DFT results

tetragonal Fr2MnCl4 (#139) by r2SCAN + SOC -> magnetic anisotropy constant 0.023 MJ/m³, magnetic anisotropy energy 0.032 meV per magnetic atom